* Ba5Sb (space group P4/mmm): r2SCAN meta-GGA total magnetic moment per atom 0.00 Bohr magnetons per atom
* Sr₄Ca (space group C2/m): r2SCAN meta-GGA total magnetic moment per atom 0.01 Bohr magnetons per atom
* Ti₃Cu₂Zn (space group P2/m): r2SCAN meta-GGA total magnetic moment per atom 0.49 Bohr magnetons per atom
* C₃₁H₂₄N₉O (space group P1): r²SCAN+rVV10 total magnetic moment per atom 0.00 Bohr magnetons per atom
* P₃Te₂O₁₂ (space group R3̄): r2SCAN meta-GGA total magnetic moment per atom 0.00 Bohr magnetons per atom
* Tl₂PuS₂Cl₂ (space group Cmcm): r²SCAN+rVV10 total magnetic moment per atom 0.57 Bohr magnetons per atom
* Ra2EuBiO6 (space group C2/m): r2SCAN meta-GGA total magnetic moment per atom 0.00 Bohr magnetons per atom
* La₂₀Fe₈C₁₂Te₇ (space group Fm3̄m): r2SCAN meta-GGA total magnetic moment per atom 0.00 Bohr magnetons per atom
* Ag₂CdF₆ (space group P1̄): r2SCAN meta-GGA total magnetic moment per atom 0.00 Bohr magnetons per atom
* ScTa₆Cl₁₈ (space group R3̄): r2SCAN meta-GGA total magnetic moment per atom 0.00 Bohr magnetons per atom
* CrAsF (space group C2/m): r²SCAN+rVV10 total magnetic moment per atom 0.00 Bohr magnetons per atom
* Ba6CuAg (space group P-31c): r2SCAN meta-GGA total magnetic moment per atom 0.08 Bohr magnetons per atom
* CrSiAsO (space group Pmc2₁): r2SCAN meta-GGA total magnetic moment per atom 0.00 Bohr magnetons per atom
* titanium difluoride (space group Pc): r²SCAN+U+rVV10 total magnetic moment per atom 0.00 Bohr magnetons per atom
* Cs2US2Cl2 (space group I4/mmm): r²SCAN+rVV10 total magnetic moment per atom 0.00 Bohr magnetons per atom
* Ba5Sr2 (space group C2/m): r2SCAN meta-GGA total magnetic moment per atom 0.00 Bohr magnetons per atom